| compound | symmetry | functional | calculated band-gap energy [eV] |
|---|---|---|---|
| Y6GeSe2S3 | C2/m | HSE | 0.0 |